Simulation summary

1. Mg2SiSe4 (space group No. 121): r2SCAN+rVV10 shifted to the HSE06 gap refractive index n (λ → ∞) 2.21, high-frequency dielectric constant ε_∞ 4.89, refractive index n (λ = 589 nm) 2.31, birefringence in the long-wavelength limit 0.055, optical anisotropy Δn (589 nm) 0.056, ν_d 17
2. SnNpNa2O6 (space group No. 14): r2SCAN shifted to the HSE06 gap refractive index n (λ → ∞) 2.03, high-frequency dielectric constant ε_∞ 4.13, refractive index n (λ = 589 nm) 2.09, birefringence in the long-wavelength limit 0.004, optical anisotropy Δn (589 nm) 0.004, ν_d 22
3. BiAgSrSe3 (space group No. 11): r2SCAN shifted to the HSE06 gap+SOC refractive index n (λ → ∞) 3.16, high-frequency dielectric constant ε_∞ 10.0, refractive index n (λ = 589 nm) 3.93, birefringence in the long-wavelength limit 0.145, optical anisotropy Δn (589 nm) 0.258, photon energy hν at the 1 per micron onset of direct absorption 1.38 eV
4. C4H8Br2N4 (space group No. 14): r2SCAN+rVV10 shifted to the HSE06 gap refractive index n (λ → ∞) 1.72, high-frequency dielectric constant ε_∞ 2.96, refractive index n (λ = 589 nm) 1.75, birefringence in the long-wavelength limit 0.147, optical anisotropy Δn (589 nm) 0.156, ν_d 37
5. HoDyK2O4 (space group No. 10): r2SCAN shifted to the HSE06 gap refractive index n (λ → ∞) 1.80, high-frequency dielectric constant ε_∞ 3.25, refractive index n (λ = 589 nm) 1.83, birefringence in the long-wavelength limit 0.071, optical anisotropy Δn (589 nm) 0.076, ν_d 43
6. SrBa5O6 (space group No. 12): r2SCAN shifted to the HSE06 gap refractive index n (λ → ∞) 1.91, high-frequency dielectric constant ε_∞ 3.64, refractive index n (λ = 589 nm) 1.95, birefringence in the long-wavelength limit 0.001, optical anisotropy Δn (589 nm) 0.001, ν_d 28
7. β-NaFeO2-type GaLiSe2: r2SCAN shifted to the HSE06 gap refractive index n (λ → ∞) 2.31, high-frequency dielectric constant ε_∞ 5.34, refractive index n (λ = 589 nm) 2.44, birefringence in the long-wavelength limit 0.019, optical anisotropy Δn (589 nm) 0.029, ν_d 13
8. CuSrH2F8 (space group No. 2): r2SCAN shifted to the HSE06 gap refractive index n (λ → ∞) 1.71, high-frequency dielectric constant ε_∞ 2.94, refractive index n (λ = 589 nm) 1.81, birefringence in the long-wavelength limit 0.141, optical anisotropy Δn (589 nm) 0.168, photon energy hν at the 1 per micron onset of direct absorption 2.52 eV